Computed values

A La_Hf-Sc_Hf pair in ordered Hf₀.₅Zr₀.₅O₂ in Pc, monoclinic (an ordered alloy) was studied in HSE06 hybrid DFT (remark: the host may rearrange around La_Hf–Sc_Hf(+2)), where its spin magnetic moment in the +2 charge state equals 2 μ_B. A Mg_Zr-Nb_Zr pair in monoclinic zirconium(IV) oxide in P2₁/c, monoclinic was studied in HSE06 hybrid DFT (remark: the host may rearrange around Mg_Zr–Nb_Zr(+1)), where its spin magnetic moment in the +1 charge state equals 0 μ_B. A La_Zr-Y_Zr pair in zircon (ZrSiO₄) was studied in HSE06 hybrid DFT (remark: a lower state of La_Zr–Y_Zr(+1) may be missing), where its spin magnetic moment in the +1 charge state equals 3 μ_B. Within HSE06 hybrid DFT, a V_Hf-V_O pair in monoclinic hafnium(IV) oxide in P2₁/c, monoclinic (remark: the host may rearrange around v_Hf–v_O(0)) is found to have a spin magnetic moment in the 0 charge state of 0 μ_B. Within HSE06 hybrid DFT, a V_Si-V_Si pair in c-elemental silicon is found to have a spin magnetic moment in the +1 charge state of 1 μ_B, a spin magnetic moment in the 0 charge state of 0 μ_B and a spin magnetic moment in the -2 charge state of 0 μ_B. Within HSE06 hybrid DFT, a C_B-C_N pair in cubic boron nitride is found to have a spin magnetic moment in the +1 charge state of 1 μ_B and a spin magnetic moment in the 0 charge state of 0 μ_B. Within HSE06 hybrid DFT, Hf on Si's site next to interstitial K in alpha-quartz SiO2 in P3221 is found to have a spin magnetic moment in the +1 charge state of 0 μ_B. Mg on Al's site next to Si on Al's site in α-Al2O3 in R-3c was studied in HSE06 hybrid DFT, where its spin magnetic moment in the +1 charge state equals 1 μ_B, its spin magnetic moment in the 0 charge state equals 0 μ_B and its spin magnetic moment in the -2 charge state equals 0 μ_B.